Relaxed structures from a DFT study of AsH3 adsorbed on hydroxylated monoclinic HfO2(-111), with 2.3 terminal OH, 2.3 bridging OH and 2.3 H2O per nm²

They can include metastable forms and reference structures, such as a clean host or a free molecule. Learned potentials proposed many of the starting structures, and made any amorphous part.

A slab (AsH27Hf36O84), relaxed in r2SCAN+rVV10 with the first 54 atoms held:
148
Lattice="11.8704 0 0 -4.9449 11.0328 0 0 0 28" pbc="T T F"
H 5.781 0.335 5.001
H 0.175 4.016 5.002
H 6.436 7.677 5
H 2.74 1.61 5.149
H 3.403 8.965 5.148
O 3.085 2.509 5.249
H 2.27 3.106 5.204
H 9.008 5.277 5.155
O -2.521 6.178 5.25
H 8.532 6.772 5.204
O 3.746 9.864 5.249
H 2.93 10.46 5.204
O 6.57 0.337 5.549
O 0.965 4.016 5.55
O 7.226 7.679 5.548
H 7.351 2.435 5.778
H 1.745 6.111 5.779
H -3.86 9.795 5.774
O 7.866 3.129 6.224
O 2.26 6.805 6.224
O -3.345 10.486 6.223
O 10.631 0.476 6.784
O 5.026 4.154 6.785
O -0.58 7.831 6.784
O 4.208 0.469 6.934
O -1.397 4.146 6.936
O 4.867 7.824 6.936
Hf 9.511 2.274 7.338
Hf 3.906 5.952 7.338
Hf -1.699 9.63 7.337
Hf 3.778 2.548 7.42
Hf -1.828 6.225 7.42
Hf 4.438 9.903 7.42
O 8.237 0.675 7.487
O 2.632 4.353 7.487
O -2.974 8.031 7.483
Hf 6.253 0.118 7.598
O 1.75 1.951 7.561
Hf 0.649 3.796 7.598
O 8.016 5.628 7.565
Hf 6.913 7.473 7.598
O 2.41 9.307 7.561
Hf 0.501 0.396 7.899
Hf 6.766 4.074 7.9
Hf 1.161 7.751 7.899
O 5.815 2.093 8.199
O 0.21 5.771 8.199
O 6.476 9.449 8.198
O -0.583 2.231 8.48
O 5.682 5.909 8.48
O 0.077 9.586 8.479
O 8.479 3.11 8.806
O 2.873 6.789 8.806
O -2.731 10.466 8.805
O 3.74 2.848 9.461
O -1.867 6.522 9.458
O 4.397 10.202 9.458
O 6.619 0.162 9.84
O 1.013 3.84 9.842
O 7.278 7.515 9.837
O 0.204 0.295 10.023
O 6.47 3.968 10.022
O 0.864 7.646 10.021
Hf 5.462 1.995 10.36
Hf -0.142 5.67 10.359
Hf 6.122 9.349 10.357
O 4.207 0.414 10.605
Hf -0.267 2.296 10.637
O -1.399 4.091 10.61
Hf 5.999 5.969 10.615
O 4.865 7.768 10.605
Hf 0.395 9.646 10.616
O 9.646 1.682 10.819
Hf 8.514 3.483 10.813
O 4.04 5.36 10.811
Hf 2.904 7.16 10.81
O -1.564 9.039 10.809
Hf -2.702 10.843 10.806
Hf 8.392 0.098 11.037
Hf 2.786 3.778 11.04
Hf -2.818 7.459 11.033
O 1.773 1.807 11.392
O 8.035 5.48 11.394
O 2.431 9.155 11.394
O 7.235 1.94 11.577
O 1.625 5.614 11.578
O -3.979 9.297 11.565
O 4.517 2.927 11.942
O -1.088 6.605 11.938
O 5.171 10.277 11.937
O 6.012 6.314 12.629
O 0.413 9.993 12.628
O -0.251 2.639 12.655
O 3.228 7.215 12.943
O -2.373 10.893 12.936
O 8.844 3.549 12.963
O 2.437 3.677 13.189
O -3.177 7.366 13.169
O 3.083 11.02 13.182
Hf 1.481 1.695 13.518
Hf 7.74 5.383 13.514
Hf 2.143 9.052 13.522
Hf 7.603 1.96 13.795
Hf 1.989 5.639 13.808
Hf -3.617 9.32 13.796
O 0.24 0.129 13.859
O 5.615 1.411 13.905
O 6.509 3.814 13.876
O -0.001 5.087 13.94
O 0.898 7.492 13.861
O 6.269 8.758 13.901
Hf 4.475 3.22 13.973
Hf -1.134 6.916 13.962
Hf 5.131 10.572 13.966
Hf 4.991 7.175 14.099
Hf -0.61 10.856 14.093
Hf -1.279 3.505 14.16
O 9.641 1.586 14.45
O 4.033 5.295 14.488
O -1.573 8.978 14.483
O 3.231 1.621 14.63
O -2.397 5.357 14.614
O 3.881 8.976 14.639
O 0.446 2.617 15.188
O 6.652 6.333 15.201
O 1.044 10.007 15.197
H 0.956 3.309 15.641
H 7.166 7.05 15.616
H 1.559 10.716 15.623
O 7.289 1.681 15.848
O -3.944 9.039 15.845
O 1.674 5.418 15.865
H 11.161 0.463 16.217
H 5.968 2.639 16.215
O 5.169 3.246 16.167
H 5.533 4.14 16.244
H 0.384 6.357 16.19
O -0.44 6.942 16.16
H -0.107 7.847 16.247
H 6.627 9.988 16.197
O 5.833 10.609 16.156
H 8.092 1.586 16.369
H 2.475 5.43 16.396
H -3.146 9.04 16.381
As 9.934 3.783 17.082
H 8.587 4.343 17.453
H -1.134 4.78 17.873
H 9.951 2.706 18.146

A slab (AsH27Hf36O84), relaxed in r2SCAN+rVV10 with the first 54 atoms held:
148
Lattice="11.8704 0 0 -4.9449 11.0328 0 0 0 28" pbc="T T F"
H 5.781 0.335 5.001
H 0.175 4.016 5.002
H 6.436 7.677 5
H 2.74 1.61 5.149
H 3.403 8.965 5.148
O 3.085 2.509 5.249
H 2.27 3.106 5.204
H 9.008 5.277 5.155
O -2.521 6.178 5.25
H 8.532 6.772 5.204
O 3.746 9.864 5.249
H 2.93 10.46 5.204
O 6.57 0.337 5.549
O 0.965 4.016 5.55
O 7.226 7.679 5.548
H 7.351 2.435 5.778
H 1.745 6.111 5.779
H -3.86 9.795 5.774
O 7.866 3.129 6.224
O 2.26 6.805 6.224
O -3.345 10.486 6.223
O 10.631 0.476 6.784
O 5.026 4.154 6.785
O -0.58 7.831 6.784
O 4.208 0.469 6.934
O -1.397 4.146 6.936
O 4.867 7.824 6.936
Hf 9.511 2.274 7.338
Hf 3.906 5.952 7.338
Hf -1.699 9.63 7.337
Hf 3.778 2.548 7.42
Hf -1.828 6.225 7.42
Hf 4.438 9.903 7.42
O 8.237 0.675 7.487
O 2.632 4.353 7.487
O -2.974 8.031 7.483
Hf 6.253 0.118 7.598
O 1.75 1.951 7.561
Hf 0.649 3.796 7.598
O 8.016 5.628 7.565
Hf 6.913 7.473 7.598
O 2.41 9.307 7.561
Hf 0.501 0.396 7.899
Hf 6.766 4.074 7.9
Hf 1.161 7.751 7.899
O 5.815 2.093 8.199
O 0.21 5.771 8.199
O 6.476 9.449 8.198
O -0.583 2.231 8.48
O 5.682 5.909 8.48
O 0.077 9.586 8.479
O 8.479 3.11 8.806
O 2.873 6.789 8.806
O -2.731 10.466 8.805
O 3.738 2.847 9.461
O -1.867 6.525 9.459
O 4.398 10.202 9.46
O 6.619 0.162 9.84
O 1.013 3.839 9.84
O 7.279 7.516 9.839
O 0.205 0.293 10.022
O 6.471 3.969 10.022
O 0.865 7.647 10.021
Hf 5.462 1.994 10.361
Hf -0.143 5.671 10.36
Hf 6.122 9.35 10.36
O 4.206 0.415 10.608
Hf -0.265 2.294 10.624
O -1.399 4.091 10.606
Hf 6 5.97 10.617
O 4.866 7.769 10.607
Hf 0.396 9.647 10.617
O 9.647 1.683 10.816
Hf 8.511 3.484 10.811
O 4.04 5.361 10.811
Hf 2.904 7.162 10.811
O -1.564 9.039 10.811
Hf -2.702 10.841 10.809
Hf 8.394 0.099 11.039
Hf 2.788 3.78 11.04
Hf -2.817 7.458 11.037
O 1.77 1.806 11.397
O 8.036 5.481 11.396
O 2.432 9.158 11.397
O 7.234 1.938 11.575
O 1.626 5.614 11.575
O -3.978 9.294 11.57
O 4.517 2.933 11.941
O -1.09 6.605 11.939
O 5.174 10.28 11.941
O -0.252 2.645 12.64
O 6.015 6.314 12.632
O 0.412 9.992 12.629
O 8.837 3.544 12.95
O 3.23 7.216 12.944
O -2.376 10.895 12.941
O 2.434 3.676 13.19
O -3.175 7.359 13.182
O 3.092 11.027 13.186
Hf 1.482 1.698 13.524
Hf 7.745 5.38 13.521
Hf 2.142 9.054 13.526
Hf 7.596 1.961 13.801
Hf 1.99 5.641 13.807
Hf -3.616 9.322 13.802
O 0.236 0.137 13.863
O 5.607 1.412 13.89
O 6.509 3.815 13.886
O 0.003 5.088 13.92
O 0.899 7.493 13.865
O 6.269 8.765 13.905
Hf 4.472 3.222 13.975
Hf -1.133 6.909 13.97
Hf 5.13 10.578 13.976
Hf -1.274 3.5 14.12
Hf 4.993 7.176 14.1
Hf -0.61 10.855 14.095
O 9.637 1.614 14.479
O 4.035 5.295 14.486
O -1.572 8.976 14.481
O 3.225 1.623 14.634
O -2.385 5.325 14.623
O 3.882 8.977 14.636
O 0.409 2.642 15.192
O 6.656 6.335 15.2
O 1.048 10.015 15.194
H 0.922 3.339 15.637
H 7.169 7.045 15.628
H 1.563 10.726 15.62
O 7.252 1.635 15.839
O -3.942 9.057 15.849
O 1.667 5.392 15.857
H 5.953 2.599 16.199
O 5.159 3.218 16.164
H 0.367 6.323 16.197
O -0.447 6.921 16.156
H 6.625 9.996 16.202
O 5.815 10.596 16.159
H 11.106 0.461 16.271
H 5.529 4.106 16.268
H -0.103 7.819 16.269
H 8.042 1.646 16.389
H 2.461 5.396 16.399
H -3.15 9.054 16.393
H 8.327 3.924 16.742
H -1.352 3.778 16.76
As 9.442 4.359 17.673
H 9.359 3.042 18.438
